First-principles data

When an As_Ga center in corundum-type gallium oxide (uncharged) is calculated with HSE, the separation between arsenic and its 4th closest neighboring oxygen atom is 2.18 angstrom, the As–O stretching force constant for the 4th nearest O atom is 0.0 eV/Å², the separation between arsenic and its 5th closest neighboring oxygen atom is 2.20 angstrom, the As–O stretching force constant for the 5th nearest O atom is -0.2 eV/Å², the separation between arsenic and its 6th closest neighboring oxygen atom is 2.22 angstrom and the As–O stretching force constant for the 6th nearest O atom is -0.1 eV/Å².